Simulation summary

compound	space group	functional	computed band gap [eV]
Na2Pt(OH)6	P-3	hybrid DFT (HSE06)	4.48
Sr23CePoTe7O48	P-1	r2SCANh	1.71
LiAgO	I4/mmm	G0W0 with spin-orbit coupling	2.59
spinel CdAl2O4	Fd-3m	hybrid DFT (HSE06)	4.48
Ba4Sr3Y5Al3SiO18N2	Pm	hybrid DFT (HSE06)	3.84
Li3Al3SiTe4Se4	P2	hybrid DFT (HSE06)	3.06
MgHgGeTe4	I-4	hybrid DFT (HSE06)	1.39
Bi3Al5O12	Ia-3d	hybrid DFT (HSE06)	4.39